First-principles data

Task: estimate the HSE06 hybrid DFT result for rhombohedral mercury(II) cyanamide (HgCN$_2$) (R$\bar{3}$m) (in the unit cell of CdCN$_2$).
Answer: computed band gap 1.8 eV

Task: estimate the r²SCANh result for HgK2SSe3Sn (Cm, monoclinic).
Answer: computed band gap 1.4 eV